In₂AlGaSb₃As in Cm | r2SCAN+D3(BJ)-ATM | mean electron mass 0.04 m_e
SiC in P3m1, under 1.5 GPa | PBE | lattice constant a 3.086 Å | lattice constant c 12.62 Å | density 3.196 g/cm³ | mean distance to the nearest neighbour 1.890 Å | shortest distance from Si to its first shell of neighbours 1.889 Å | longest distance from Si to its first shell of neighbours 1.898 Å; vs expt.: SiC (hexagonal, P63mc) at ambient pressure: density 3.17 g/cm³ (single crystal)
Zn₄SSeTe₂ in Cm | PET-MAD-S 1.6 (machine-learned potential) | volume 24.7 Å³/atom
VTiNbO6 in Cm, +3% biaxial strain in the (001) plane, other dimensions held | r²SCAN | largest spin moment on one atom 1.783 μB
Y3Sc2N5 in R-3m | PBEsol (remark: without LO-TO splitting) | top optical phonon 588 cm-1
CaFeBO₄ in Ccc2 | PBE+U | largest spin moment on one atom 4.180 μB
L12 Zr₃Al | PBE (remark: doubtful) | mean Fermi velocity 3.196 10⁵ m/s
WNb₃Mo₂C₃ in P3m1 | PET-OMat-S (machine-learned potential) | shear modulus (Hill average) 115.5 GPa | Young's modulus (Hill average) 298.6 GPa | elastic constant C11 431.5 GPa | elastic constant C12 130.9 GPa | elastic constant C13 153.7 GPa | elastic constant C33 418.3 GPa
WC-type WN, (0001) in-plane biaxial strain of +3% | PBEsol (remark: doubtful: the k-mesh, or the interpolation on it, may be too coarse) | density of states within about 0.2 eV of the Fermi level 0.502 states/eV per atom
TiWCN in R3m | PET-MAD-S 1.6 (machine-learned potential) | lowest optical phonon at the zone centre (negative if imaginary) 166.7 cm⁻¹
MgZnO₂ in Pmc2₁ | rigid-ion Morse (force field) | energy relative to the P3m1 order -1.282 meV/atom
TiSiO₄ in P2 | MACE-MPA-0 (machine-learned potential) | shear modulus (Hill average) 20.26 GPa | Young's modulus (Hill average) 45.51 GPa | Poisson's ratio (Hill average) 0.123 | longitudinal speed of sound in a polycrystal 4.432 km/s | transverse speed of sound in a polycrystal 2.905 km/s | elastic Debye temperature 375.0 K
calcite-type FeCO₃, moments aligned ferromagnetically | PBEsol | density of states within about 0.4 eV of the Fermi level 0.673 states/eV per atom | spin polarisation near the Fermi level -100 % | largest spin moment on one atom 3.392 μB; vs expt.: FeCO3 (calcite type, R-3c): ordered moment 5 μB (for Fe, neutron diffraction)
Ta₂NbPS₁₀ in Pmm2, under 1 GPa | PBEsol (remark: doubtful: the cell's symmetry or starting geometry may have kept it from a lower structure) | density of states within about 0.4 eV of the Fermi level 0.419 states/eV per atom
RuSbS in P21/c, +1.5% uniaxial strain along [010], other dimensions held | GLLB-SC | mean electron mass 1.69 m_e
GaBNP in P3m1, at 2 GPa | rev-vdW-DF2 | volume 12.8 Å³/atom
rhombohedral PbZrO3 in R3m | GW (G0W0@PBE) | calculated band gap 3.53 eV
CaSrSn2O6 in P4/mmm | PBE (remark: doubtful) | hole mass (harmonic mean over directions) 1.041 m_e
Nb3W2Mo2 in Fmm2, +2.25% biaxial strain in the (001) plane | r²SCAN | volume 17.0 Å³/atom
Rb₂AuCuO₂ in C2/m | r²SCAN (remark: doubtful) | hole mass (harmonic mean over directions) 0.591 m_e
K3Na3Cu6As4 in Cm, -2.25% biaxial strain in the (001) plane, other dimensions held | PBE+D3 (remark: doubtful) | mean electron mass 0.25 m_e
Pb₄HgS₄Se in Cm | WC | calculated smallest direct gap 0.808 eV
GeSi2O6 in C2, +2% biaxial strain in the (001) plane, other dimensions held | PBE | calculated smallest direct gap 4.680 eV
EuSnN2 in P3m1 | PBE | lattice constant a 3.752 Å | lattice constant c 6.030 Å | density 6.748 g/cm³ | mean distance to the nearest neighbour 2.171 Å | shortest distance from Eu to its first shell of neighbours 2.325 Å | longest distance from Eu to its first shell of neighbours 2.520 Å
SnSiGe₂ in P3m1, uniaxially strained by +1.2% along [112̄0] | PBE (remark: without LO-TO splitting) | top optical phonon 360 cm-1
Sn₄Ge₉Si₃ in P3m1 | PET-MAD-S 1.6 (machine-learned potential) (remark: without LO-TO splitting) | top optical phonon 444 cm-1
cubic BAs | HSE06 | calculated smallest direct gap 4.170 eV; vs expt.: smallest direct gap 4.12 eV (298 K, ellipsometry)
open-framework Si (Si24) in Cmcm | r2SCAN+rVV10 (remark: doubtful) | shear modulus (Hill average) 51.43 GPa | Young's modulus (Hill average) 128.6 GPa | Poisson's ratio (Hill average) 0.250 | Vickers hardness (empirical estimate) 7.767 GPa | longitudinal speed of sound in a polycrystal 8.455 km/s | transverse speed of sound in a polycrystal 4.879 km/s; vs expt.: Si (Fd-3m): shear modulus 64.5 GPa, Young's modulus 170 GPa (single crystal, bulk value), longitudinal speed of sound 9.2 km/s, transverse speed of sound 5.84 km/s (approximate, anisotropic); Si (cubic, Fd-3m): Poisson's ratio 0.28; Si (diamond, Fd-3m): Knoop hardness 1150 kgf/mm², or 11.28 GPa (300 K)
c-BP, uniaxially strained by -0.5% along [111] | GFN1-xTB (tight binding) | calculated band gap 2.05 eV; vs expt.: unstrained BP (F-43m): band gap 2.0 eV (298 K)
MoTiTe₄ in P4/mmm, (001) in-plane biaxial strain of -1.5% | SevenNet-0 (machine-learned potential) | energy relative to the unstrained cell 5.388 meV/atom | mean in-plane stress, positive in tension -2.295 GPa
2H-SiGe | GFN1-xTB (tight binding) | shear modulus (Hill average) 37.78 GPa | Young's modulus (Hill average) 97.18 GPa | energy relative to the Imm2 structure 25.14 meV/atom | Poisson's ratio (Hill average) 0.286 | Vickers hardness (empirical estimate) 5.705 GPa
Sn₉Si₇ in Cmm2, (001) in-plane biaxial strain of +1.6% | LDA | density of states within about 0.4 eV of the Fermi level 0.092 states/eV per atom